- nickel interstitial in amorphous SnO2, charge +2, mean over cells' lowest sites: r2SCAN meta-GGA (remark: a learned potential made the glass; charge or spin leaves the guest in some cells) net atomic charge of Ni from Bader analysis 1.37 e, total magnetization 2 μ_B
- NbC (space group Fm-3m), Ni migration by the interstitial mechanism: r2SCAN meta-GGA net Bader charge of the Ni atom in the transition state -0.08 e, μ(Ni) at the transition state 0 μ_B, transition-state relaxation volume 16.6 Å^3, nearest nickel-carbon distance at the transition state 1.82 angstrom, nearest nickel-niobium distance at the transition state 2.13 angstrom
- N1 Nb1 (space group P-6m2, hexagonal), migration of the nickel interstitial: r2SCAN meta-GGA net Bader charge of the Ni atom in the transition state -0.09 e, μ(Ni) at the transition state 0 μ_B, transition-state relaxation volume 17.2 Å^3, nearest nickel-nitrogen distance at the transition state 1.64 angstrom, nearest nickel-niobium distance at the transition state 2.09 angstrom
- an extra Ni atom in organosilicate glass (SiCOH) with one methyl group to three Si, charge 0, mean over cells: r2SCAN meta-GGA (remark: the glass is a bond-switching model) Bader charge of Ni at the highest-energy point of the migration path 0.23 e, total magnetization at the diffusion saddle point 0.0 μ_B, nearest-neighbor distance of Ni at the transition state of migration 1.73 angstrom, distortion energy of the amorphous matrix at the saddle point for migration 0.40 eV
- extra Ni atom in densified amorphous SiO2, charge +3, mean over cells' lowest sites: r2SCAN meta-GGA (remark: the glass is a bond-switching model; charge or spin leaves the guest in some cells; an electronic state is unsure) net atomic charge of Ni from Bader analysis 1.42 e, total magnetization 3 μ_B